DFT results

intermetallic Ni₂AuZn (P4/mmm) was studied in r²SCAN, where its electronic density of states near the Fermi level (within about 0.4 eV) equals 0.724 states/eV per atom, its spin polarization P close to the Fermi level equals -56.61 % and its largest single-site spin moment (m_max) equals 0.390 Bohr magnetons.